Calculated properties

According to SCAN, Ba₂BiInS₅ (Cmc2₁) has a formation energy of -1.46 eV/atom. Experimentally, InF3 (R-3c) has a formation enthalpy of -1189.9 kJ/mol (298 K). At the revPBE level, indium fluoride (R-3c) shows a formation energy of -2.40 eV/atom. Measurements on CeC2 (I4/mmm) find a formation enthalpy of -97.069 kJ/mol (298 K). According to optB86b-vdW, tetragonal cerium dicarbide has a formation energy of -0.22 eV/atom. At the r²SCAN0 level, melilite-type Ca₂O₇Si₂Zn shows a formation energy of -3.06 eV/atom.